| compound | symmetry | functional | result |
|---|---|---|---|
| HfF3 | No. 221 | r2SCAN+rVV10 | largest atomic moment 0.35 μB; magnetisation 0.15 T; size of the spin polarisation at Fermi level 88 %; lead of parallel spins over the best other order 28 meV per magnetic atom |
| SrHg3Ti4O12 | No. 204 | Meep, on r2SCAN with the gap of HSE06 | efficiency of a flat lens's zone at 633 nm 67 % |
| Ba12Ni11O33 | No. 155 | r2SCAN+U | shear modulus 45 GPa; Young's modulus 117 GPa |
| Sc3SeS3 | No. 214 | r2SCAN meta-GGA | volume 21.1 Å³/atom |